When interstitial carbon near the interface of nitridated SiO₂ on 4H-polytype SiC(112̄0) (2.3 Å into the 4H-SiC from interface 2, bonded to 1 C + 1 N + 1 Si at charge +2, bonded to 4 Si at charge -1) is calculated with HISS (remark: one site in one model; one charge is only metastable; the defect moves or rebonds away from this site; its depth differs with its charge; the same calculation in HSE06 missed its lab check), the defect level (+2/+1) above E_V of 4H-SiC is -0.14 eV.

We ran TASK on a carbon dangling bond bonded to three Si with B substituted for the carbon atom, near the interface of Al₂O₃ on 4H-SiC(0001) (1.1 Å from the Al₂O₃/4H-SiC(0001̄) C-face interface (interface 2), on the 4H-SiC side) (remark: one site in one model; the same calculation in HSE06 missed its lab check) and found that its defect level (+1/0) above E_V of 4H-SiC is 0.02 eV, its defect level (0/-1) above E_V of 4H-SiC is 1.50 eV and its defect level (-1/-2) above E_V of 4H-SiC is 2.23 eV.